Formula & Space group & System & Functional & Remark & Transition level above valence band (+1/-1) [eV] & Transition level below conduction band (+1/-1) [eV] \\
\hline
Sc(TeO3)F & Pnna & F vacancy & DD-RSH-CAM & further charges may be stable & 4.43 & 1.51 \\